Simulation summary

Ba8Zr3Sb4O24 (Cmmm) by r²SCAN => net spin moment 0.00 μ_B/atom
Cs7SbTe2 (Immm, no. 71) by r2SCAN+rVV10 => net spin moment 0.00 μ_B/atom